Calculated properties

We ran rev-vdW-DF2//r2SCAN+rVV10 on RuO4 adsorbed on a full inhibitor layer of butanethiol (bound by BuSH → C4H9S* + ½ H2; 6.1 per nm²), less one molecule per cell, on clean (111) facet of Cu (1.48 nm² supercell) (remark: not checked against measurements; its electronic state is in doubt) and found that its energy change on adsorption of the intact molecule (negative if bound) is -2.38 eV.
When the ligand transfer F* + SiHCl(CH3)2 → Cl* + SiHF(CH3)2, which hands Cl to a top Si atom (originally bonded to 3 O and 1 F) on α-cristobalite SiO2(101) with 4.9 F per nm² (1.63 nm² cell) is calculated with RPBE//r2SCAN+rVV10 (remark: r2SCAN+rVV10 missed its lab check on barriers), the energy barrier from the adsorbed state is 1.93 eV, the E$_{TS}$ relative to the separated reactants is 2.14 eV, the transition-state energy relative to the adsorbed products is 1.79 eV and the effective activation energy E$_a$,eff (largest uphill climb from any state to a later one, desorption included) is 2.14 eV.
We ran r2SCAN+rVV10 on AlCl3 adsorbed on fluorinated anatase TiO2(001), with 4.7 terminal F per nm² (adsorbed as the whole molecule, 0.78 per square nanometre) (remark: the real surface's reconstruction is left out) and found that its net Bader charge of the adsorbate is 0.35 e and its change in vacuum level on adsorption is 0.06 eV.
We ran r2SCAN-D4//ωB97X-D3(BJ) on the gas-phase dissociation Si(allyl)Cl3 → SiCl3 + allyl (remark: not checked against measurements) and found that its ΔE$_{diss}$(0 K) is 2.89 eV.
When randomly distributed Si_Mo substitutional defects in tetragonal MoSi$_2$ in I4/mmm, no. 139 (concentration 17% on the molybdenum sublattice, 5.8 per 100 sites overall) is calculated with r2SCAN on PBEsol geometries, the rough proportion of the projected density of states (PDOS) at the Fermi energy due to molybdenum is 64 % and the rough proportion of the projected density of states (PDOS) at the Fermi energy due to silicon is 36 %.
When a free pair of neutral potassium and xenon atoms (lowest electronic state found, unrestricted calculation) is calculated with scalar-relativistic r2SCAN, the number of excess majority-spin electrons at a distance of 0.25 Å is 1, the number of excess majority-spin electrons at a distance of 0.3 Å is 3, the number of excess majority-spin electrons at a distance of 0.35 Å is 1, the number of excess majority-spin electrons at a distance of 0.4 Å is 1, the number of excess majority-spin electrons at a distance of 0.45 Å is 1 and the number of excess majority-spin electrons at a distance of 0.5 Å is 1.
When the gas-phase dissociative ionization e⁻ + LaCl3(NCMe) → LaCl3⁺ + MeCN + 2 e⁻ (NCMe: acetonitrile) is calculated with ωB97M-V//ωB97X-D3(BJ) (remark: not checked against measurements), the 0 K thermochemical limit for the reaction is 11.27 eV.
When loss of one H atom from adsorbed CH$_3$CHCH$_3$ to the surface, forming CH$_3$CHCH$_2$* and H*, on Al-terminated Al$_3$Ti(110) is calculated with harmonic transition-state theory on rev-vdW-DF2 (remark: this method missed its lab check on barriers), the log10(k$_f$/s⁻¹) at 200 °C is 1.1, the log10(k$_f$/s⁻¹) at 300 °C is 3.2, the log10(k$_f$/s⁻¹) at 400 °C is 4.7 and the common logarithm of the rate constant of the back reaction in s⁻¹ per site, at 300 °C and unit coverages is 7.4.
We ran r2SCAN with semicore states on an O atom (bonded to 3 Ga at 1.86 to 1.96 Å) in a-In-Ga-O (cation ratio In:Ga = 1:2) (no defects, quench #1) (remark: such values missed their lab check; a learned potential made the glass) and found that its ¹⁷O C_Q is 5.00 MHz.
When the aqueous oxidation of the Si-As bond of SiH2(OH)-AsH2 (a cluster model of arsenic-doped silicon) by H2O2 (3 additional explicit water molecules, 1 M etchant, stepwise oxidation) is calculated with PBE0-D3(BJ)/SMD//B3LYP-D4 (remark: this method missed its lab check; the change with temperature is unreliable), the decadic logarithm of the Eyring–Polanyi rate per bond in s⁻¹ at 80 °C with etchant at 1 mol dm⁻³ is -1.2.
We ran transition-state theory on r2SCAN+rVV10 on the reaction [C4H9S]* + Hf(OiPr)4 → OiPr* + [C4H9S]Hf(OiPr)3 (Hf(OiPr)4 = tetraisopropoxohafnium) at a full inhibitor layer of butanethiol (bound by BuSH → C4H9S* + ½ H2; 5.7 per nm²), less one molecule per cell, on clean (0001) facet of Ru (10 Pa gas pressure, 1.57 nm² cell) (remark: not checked against measurements; a structure isn't fully relaxed; from a constrained structure, not a true saddle; with estimated vibrations) and found that its log10 of the prefactor of the reaction from the adsorbed state in s⁻¹ at 250 °C is 11.4 and its log10 k$_{fwd}$ (k$_{fwd}$ in s⁻¹, adsorbed reactant) at 250 °C is -37.7.
When the reaction Mo(C2H5)Cl4* → MoCl4* + C2H5* on Mo(110) is calculated with harmonic transition-state theory on r2SCAN+rVV10//rev-vdW-DF2 (remark: the same calculation in rev-vdW-DF2 missed its lab check on barriers; only an estimate, as no saddle converged; a reactant or product has no intact minimum), the common logarithm of the rate constant of the back reaction in s⁻¹ per site, at 300 °C and unit coverages is -5.7.
When Si substituting for Ni at the coincidence interface of Pnma NiSi(010) with Ta-terminated WC-type TaN(0001) (substituting on the most compressed Ni site, one antisite atom per 1.42 nm², matched at 5:19 surface cells, rotated by 7.4°, TaN strained by 3.5% and -3%) is calculated with DFT (r2SCAN) (remark: not checked against measurements; an idealized interface, with no sites tried inside the TaN), the impurity segregation energy with respect to a substitutional lattice site in bulk NiSi (negative if bound) is -1.42 eV.
When a free pair of neutral potassium and tantalum atoms (lowest electronic state found, positive when Ta carries the partial positive charge) is calculated with scalar-relativistic r2SCAN, the dipole moment function μ(R) at R = 0.7 Å is -1.32 D, the dipole moment function μ(R) at R = 0.8 Å is 0.14 D, the dipole moment function μ(R) at R = 0.9 Å is 0.84 D, the dipole moment function μ(R) at R = 1 Å is -0.86 D, the dipole moment function μ(R) at R = 1.1 Å is -0.14 D and the dipole moment function μ(R) at R = 1.2 Å is 0.08 D.
We ran DD-r2SCAN on interstitial Y in diamond cubic Si in Fd-3m (in its lowest form at each charge) (remark: the spin is unsure) and found that its (0/1+) CTL above the VBM is 0.87 eV, its pressure coefficient of the (+1/0) transition level relative to the valence band maximum is -17 meV/GPa and its rate of change with pressure of E$_C$ − E$_T$ for the (+1/0) level is 0 meV/GPa.
When Rh_Mo in free-standing monolayer 2H-MoSe$_2$ is calculated with hybrid DFT (HSE06) (remark: a hybrid suits the metal reservoir poorly; a lower bound, as the guest's own compounds aren't counted; not checked against measurements), the formation energy of the neutral defect under Mo-rich conditions, with μ_Rh referenced to fcc Rh is 2.82 eV and the formation energy of the neutral defect under Se-rich conditions, with μ_Rh referenced to fcc Rh is 0.51 eV.